First-principles data

## SnPtSe2S2, sheet, +1.5% biaxial strain in its plane
PBEsol results
electron affinity: 4.7 eV

## ordered InSe0.5S0.5, ultrathin sheet
HSE03 results
remark: doubtful
electron affinity: 4.5 eV

## SiP, ultrathin sheet, both in-plane lattice constants changed by -1%
HSE06@PBE results
electron affinity: 3.6 eV

## BiSbTe3, ultrathin sheet
PBE+D3(BJ) results
electron affinity: 4.2 eV

## InGaSe2, sheet
optB88-vdW results
remark: doubtful
electron affinity: 4.4 eV

## SnCdSSe, ultrathin sheet
SCAN results
remark: doubtful
electron affinity: 3.5 eV

## Hg2WO4, ultrathin sheet
HSE06@PBE results
electron affinity: 3.2 eV

## SnO, ultrathin sheet
PBEsol results
electron affinity: 2.5 eV

## Zn2NBr, ultrathin sheet, both in-plane lattice constants changed by +2%
PBE results
remark: doubtful
electron affinity: 3.8 eV

## Ga4SeS3, sheet
r2SCAN results
remark: doubtful
electron affinity: 3.6 eV

## ordered W0.5Mo0.5Se2, ultrathin sheet
PBE results
electron affinity: 3.7 eV

## SnBiSbTe4, ultrathin sheet, uniaxial strain εyy = +2%, y in-plane and ⊥ shortest lattice vector
PBE results
electron affinity: 4.5 eV

## Bi2Te3, ultrathin sheet
LDA results
electron affinity: 4.6 eV

## GeSb2SeTe3, ultrathin sheet
PBE results
remark: doubtful
electron affinity: 4.9 eV

## ordered As2S0.5Se2.5, ultrathin sheet
PBEsol results
electron affinity: 4.6 eV

## YSbS3, ultrathin sheet
PBE results
electron affinity: 4.3 eV

## GeAs2STe3, ultrathin sheet, in the GeSb2STe3 lattice
LDA results
remark: doubtful
electron affinity: 5.4 eV

## SnPtS4, ultrathin sheet, uniaxial Δa/a0 = +3%, with a the shortest lattice vector
PBEsol results
electron affinity: 4.9 eV

## Ge4NH4Cl, ultrathin sheet
PBE results
remark: doubtful
electron affinity: 3.0 eV

## GaS, ultrathin sheet, uniaxial strain εyy = +1%, y in-plane and ⊥ shortest lattice vector
r2SCAN results
electron affinity: 3.8 eV

## ordered In0.5Al0.25Ga0.25Se0.5Te0.5, ultrathin sheet
PBE+D3(BJ) results
remark: doubtful
electron affinity: 4.4 eV

## AsSbSTe2, ultrathin sheet, both in-plane lattice constants changed by -1%
PBE0@PBE results
electron affinity: 3.6 eV

## BN, ultrathin sheet, both in-plane lattice constants changed by -0.75%
PBE results
electron affinity: 1.1 eV

## GeBi2SeTe3, ultrathin sheet
PBE0@PBE results
remark: doubtful
electron affinity: 4.7 eV

## As2O3, ultrathin sheet
PBEsol+D3(BJ) results
electron affinity: 2.3 eV

## CdI2, sheet, +2% biaxial strain in its plane
HSE06@PBE results
electron affinity: 3.6 eV

## InS, ultrathin sheet, in the InSe lattice
PBE results
electron affinity: 5.1 eV

## ordered Sb2Se1.5Te1.25S0.25, ultrathin sheet, both in-plane lattice constants changed by +3%
PBE+D3(BJ) results
remark: doubtful
electron affinity: 4.1 eV

## HfPtSSe3, ultrathin sheet
r2SCAN results
remark: doubtful
electron affinity: 4.9 eV

## ordered Hf0.5Zr0.5Se2, ultrathin sheet, uniaxial Δa/a0 = +1.5%, with a the shortest lattice vector
PBE results
electron affinity: 5.1 eV

## ordered Sn0.5Ge0.5Se, ultrathin sheet, uniaxial Δa/a0 = +2%, with a the shortest lattice vector
HSE06 results
remark: doubtful
electron affinity: 3.5 eV

## CdCl2, sheet, +3% uniaxial strain in its plane, at right angles to a shortest lattice vector, other dimensions held
PBEsol results
electron affinity: 4.0 eV